Calculated properties

DFT-r2SCAN run on amorphous indium-gallium oxide (1:5 In:Ga), O atom (bonded to 3 Ga; 4.00 Å from the defect) at an O vacancy (charge 0; the missing O was bonded to 1 In and 2 Ga; nearest metals Ga at 1.6 Å, Ga at 2.1 Å, In at 2.2 Å, Ga at 3.0 Å and Ga at 3.3 Å) (remark: not checked against measurements; a learned potential made the glass; with the core hole its sign may differ) finished: initial-state ΔBE(O 1s) vs. the O mean in the defect-free film = 0.37 eV, initial-state ΔBE(O 1s) vs. the same atom without the defect = 0.13 eV
DFT-r2SCAN run on amorphous InGaZnO_x (In/Ga/Zn molar ratio 1/1/2), O atom (bonded to 1 Ga and 3 Zn; 2.99 Å from the defect) at an O vacancy holding two H (charge +2; as one H on metal and a hydroxyl; the missing O was bonded to 2 In and 2 Zn; nearest metals Zn at 1.9 Å, In at 2.2 Å, In at 2.5 Å, Zn at 2.6 Å and Ga at 3.3 Å) (remark: not checked against measurements; a learned potential made the glass; without the cell's charged background, about 0.2 eV higher per unit of positive charge; with the core hole its sign may differ) finished: initial-state ΔBE(O 1s) vs. the O mean in the defect-free film = 0.58 eV, initial-state ΔBE(O 1s) vs. the same atom without the defect = 0.04 eV
DFT-r2SCAN run on amorphous gallium-zinc oxide (1:2 Ga:Zn), O atom (bonded to 3 Ga; 2.61 Å from the defect) at interstitial H (charge -1; as H on metal; nearest metals Zn at 1.7 Å, Ga at 1.7 Å, Zn at 2.7 Å, Zn at 3.0 Å and Zn at 3.1 Å) (remark: not checked against measurements; a learned potential made the glass; usually not the lowest form at this charge; without the cell's charged background, about 0.2 eV higher per unit of positive charge; with the core hole its sign may differ) finished: initial-state ΔBE(O 1s) vs. the O mean in the defect-free film = -0.02 eV, initial-state ΔBE(O 1s) vs. the same atom without the defect = 0.17 eV
DFT-r2SCAN run on amorphous indium-gallium oxide (1:2 In:Ga), O atom (bonded to 2 In and 1 Ga; 1.59 Å from the defect) at interstitial H (charge +1; as a hydroxyl; nearest metals Ga at 2.4 Å, Ga at 2.5 Å, In at 2.6 Å, Ga at 2.9 Å and In at 3.3 Å) (remark: not checked against measurements; a learned potential made the glass; includes a lasting rearrangement of the glass; without the cell's charged background, about 0.2 eV higher per unit of positive charge; with the core hole its sign may differ) finished: initial-state ΔBE(O 1s) vs. the O mean in the defect-free film = -0.24 eV, initial-state ΔBE(O 1s) vs. the same atom without the defect = -0.06 eV
DFT-r2SCAN run on amorphous InGaZnO_x (In/Ga/Zn molar ratio 4/1/1), O atom (bonded to 3 In; to 4 In without the defect; 3.28 Å from the defect) at interstitial H (charge -1; as a hydroxyl; nearest metals Zn at 2.4 Å, In at 2.5 Å, Zn at 2.7 Å, In at 2.8 Å and In at 3.0 Å) (remark: not checked against measurements; a learned potential made the glass; it may ionize in a larger cell; metals trap two of the electrons, and in HSE06 such forms are almost never as stable as charge +1; without the cell's charged background, about 0.2 eV higher per unit of positive charge; with the core hole its sign may differ) finished: initial-state ΔBE(O 1s) vs. the O mean in the defect-free film = 0.04 eV, initial-state ΔBE(O 1s) vs. the same atom without the defect = -0.27 eV
DFT-r2SCAN run on amorphous InGaZnO4, O atom (bonded to 1 In, 1 Ga and 1 Zn; 3.33 Å from the defect) at an O vacancy with one H 2.7 Å away (charge -1; as H on metal; the missing O was bonded to 1 In and 2 Zn; the metals nearest to the vacant site are Zn at 1.2 Å, Zn at 1.8 Å, In at 2.3 Å, Ga at 2.9 Å and Ga at 2.9 Å) (remark: not checked against measurements; a learned potential made the glass; metals trap two of the electrons, and in HSE06 such forms are almost never as stable as charge +1; without the cell's charged background, about 0.2 eV higher per unit of positive charge; with the core hole its sign may differ) finished: initial-state ΔBE(O 1s) vs. the O mean in the defect-free film = 0.13 eV, initial-state ΔBE(O 1s) vs. the same atom without the defect = 0.10 eV
DFT-r2SCAN run on amorphous Ga2O3, O atom (bonded to 3 Ga; 2.46 Å from the defect) at interstitial H (charge -1; as H on metal; nearest metals Ga at 1.6 Å, Ga at 1.9 Å, Ga at 2.9 Å, Ga at 3.0 Å and Ga at 3.4 Å) (remark: not checked against measurements; a learned potential made the glass; usually not the lowest form at this charge; includes a lasting rearrangement of the glass; without the cell's charged background, about 0.2 eV higher per unit of positive charge; with the core hole its sign may differ) finished: initial-state ΔBE(O 1s) vs. the O mean in the defect-free film = -0.04 eV, initial-state ΔBE(O 1s) vs. the same atom without the defect = -0.12 eV
DFT-r2SCAN run on amorphous In-Ga-Zn oxide (In:Ga:Zn = 10:1:1), O atom (bonded to 2 In and 1 Ga; to 3 In and 1 Ga without the defect; 3.86 Å from the defect) at an O vacancy (charge 0; the missing O was bonded to 4 In; nearest metals In at 1.5 Å, In at 1.9 Å, In at 2.4 Å, In at 2.6 Å and In at 3.7 Å) (remark: not checked against measurements; a learned potential made the glass; includes a lasting rearrangement of the glass; with the core hole its sign may differ) finished: initial-state ΔBE(O 1s) vs. the O mean in the defect-free film = -0.37 eV, initial-state ΔBE(O 1s) vs. the same atom without the defect = -0.31 eV
DFT-r2SCAN run on amorphous indium-zinc oxide (1:2 In:Zn), O atom (bonded to 1 In and 3 Zn; 2.83 Å from the defect) at an O vacancy holding two H (charge 0; as two H on metals; the missing O was bonded to 1 In and 3 Zn; nearest metals Zn at 1.9 Å, Zn at 2.0 Å, In at 2.1 Å, Zn at 2.7 Å and Zn at 2.9 Å) (remark: not checked against measurements; a learned potential made the glass; with the core hole its sign may differ) finished: initial-state ΔBE(O 1s) vs. the O mean in the defect-free film = 0.77 eV, initial-state ΔBE(O 1s) vs. the same atom without the defect = 0.06 eV
DFT-r2SCAN run on amorphous InGaZnO_x (In/Ga/Zn molar ratio 3/2/1), O atom (bonded to 1 In, 2 Ga and 1 Zn; 3.60 Å from the defect) at interstitial H (charge -1; as H on metal; nearest metals In at 1.8 Å, In at 1.9 Å, Ga at 2.9 Å, Ga at 3.0 Å and Ga at 3.1 Å) (remark: not checked against measurements; a learned potential made the glass; usually not the lowest form at this charge; includes a lasting rearrangement of the glass; without the cell's charged background, about 0.2 eV higher per unit of positive charge; with the core hole its sign may differ) finished: initial-state ΔBE(O 1s) vs. the O mean in the defect-free film = 0.32 eV, initial-state ΔBE(O 1s) vs. the same atom without the defect = -0.08 eV
DFT-r2SCAN run on amorphous gallium-zinc oxide (1:1 Ga:Zn), O atom (bonded to 2 Ga and 1 Zn; to 2 Ga and 2 Zn without the defect; 1.81 Å from the defect) at interstitial H (charge -1; as a hydroxyl; nearest metals Zn at 2.3 Å, Zn at 2.4 Å, Ga at 2.6 Å, Zn at 2.9 Å and Ga at 2.9 Å) (remark: not checked against measurements; a learned potential made the glass; metals trap two of the electrons; includes a lasting rearrangement of the glass; without the cell's charged background, about 0.2 eV higher per unit of positive charge; with the core hole its sign may differ) finished: initial-state ΔBE(O 1s) vs. the O mean in the defect-free film = -0.18 eV, initial-state ΔBE(O 1s) vs. the same atom without the defect = -0.18 eV
DFT-r2SCAN run on amorphous gallium-zinc oxide (5:1 Ga:Zn), O atom (bonded to 3 Ga; 2.77 Å from the defect) at an O vacancy (charge +2; the missing O was bonded to 3 Ga; nearest metals Ga at 2.6 Å, Ga at 2.7 Å, Ga at 2.8 Å, Ga at 3.0 Å and Ga at 3.4 Å) (remark: not checked against measurements; a learned potential made the glass; without the cell's charged background, about 0.2 eV higher per unit of positive charge; with the core hole its sign may differ) finished: initial-state ΔBE(O 1s) vs. the O mean in the defect-free film = -0.14 eV, initial-state ΔBE(O 1s) vs. the same atom without the defect = 0.05 eV
DFT-r2SCAN run on amorphous InGaZnO_x (In/Ga/Zn molar ratio 1/1/4), O atom (bonded to 1 Ga and 3 Zn; 3.59 Å from the defect) at an O vacancy (charge 0; the missing O was bonded to 3 Zn; nearest metals Zn at 1.6 Å, Zn at 1.7 Å, Zn at 2.1 Å, Zn at 3.0 Å and Zn at 3.0 Å) (remark: not checked against measurements; a learned potential made the glass; with the core hole its sign may differ) finished: initial-state ΔBE(O 1s) vs. the O mean in the defect-free film = 0.57 eV, initial-state ΔBE(O 1s) vs. the same atom without the defect = 0.14 eV
DFT-r2SCAN run on amorphous indium-zinc oxide (2:1 In:Zn), O atom (bonded to 3 In and 1 Zn; 2.84 Å from the defect) at two interstitial H from a split H2 (charge 0; as one H on metal and a hydroxyl; the metals nearest to either H are Zn at 1.6 Å, Zn at 1.7 Å, In at 2.6 Å, Zn at 2.6 Å and In at 2.6 Å) (remark: not checked against measurements; a learned potential made the glass; with the core hole its sign may differ) finished: initial-state ΔBE(O 1s) vs. the O mean in the defect-free film = 0.63 eV, initial-state ΔBE(O 1s) vs. the same atom without the defect = -0.13 eV
DFT-r2SCAN run on amorphous InGaZnO_x (In/Ga/Zn molar ratio 2/3/1), O atom (neighbours Ga at 1.82 Å (which has 4 O), In at 2.13 Å (5 O), In at 2.15 Å (6 O); 3.06 Å from the defect) at interstitial H (charge -1; as H on metal; nearest metals In at 1.9 Å, In at 2.0 Å, Ga at 2.7 Å, In at 3.1 Å and Zn at 3.2 Å) (remark: not checked against measurements; a learned potential made the glass; usually not the lowest form at this charge; includes a lasting rearrangement of the glass; without the cell's charged background, about 0.2 eV higher per unit of positive charge; with the core hole its sign may differ) finished: initial-state ΔBE(O 1s) vs. the O mean in the defect-free film = -0.24 eV, initial-state ΔBE(O 1s) vs. the same atom without the defect = -0.84 eV
DFT-r2SCAN run on amorphous In-Ga oxide (In:Ga = 2:1), O atom (neighbours In at 2.06 Å (which has 5 O), In at 2.15 Å (6 O), In at 2.20 Å (6 O), In at 2.36 Å (6 O)), defect-free, quenched sample 3 (remark: not checked against measurements; a learned potential made the glass) finished: initial-state ΔBE(O 1s) vs. the O mean in the defect-free film = 0.34 eV